Compound & System & Functional & Remark & NQCC C_Q for Ga-71 [MHz] & Electric field gradient asymmetry parameter \\
\hline
a-InGaZnO$_4$ (cooling rate 270 K/ps) & Ga atom (bonded to 4 O; 3.87 Å from the defect) at an O vacancy holding one H (charge -1; as H on metal; the missing O was bonded to 1 In, 1 Ga and 2 Zn; nearest metals Ga at 1.9 Å, In at 2.2 Å, Zn at 2.2 Å, Zn at 2.7 Å and Zn at 3.6 Å) & r2SCAN meta-GGA & such values missed their lab check; a learned potential made the glass; it may ionize in a larger cell; metals trap two of the electrons, and in HSE06 such forms are almost never as stable as charge +1 & 19.8 & 0.34 \\